Calculated properties

AgNi8In3 in R3m, at 5 GPa
functional: r2SCAN meta-GGA
volume: 12.9 Å³ per atom